Simulation summary

| crystal | space group | system | theory | remark | Fermi-contact hyperfine coupling a for silicon-29 [MHz] | silicon-29 dipolar hyperfine coupling constant (A∥ − A_iso)/2 [MHz] |
|---|---|---|---|---|---|---|
| diamond cubic Si | Fd-3m | Au on Si's site next to interstitial H, charge -1, spin 1/2, about C1 symmetry, nucleus: Si with 3 Si at 2.32 to 2.35 Å, 1 Au at 2.45 Å and 1 H at 2.62 Å, with the most spin | hybrid DFT (HSE06) | the isotropic part lacks core polarization | -111 | -27.2 |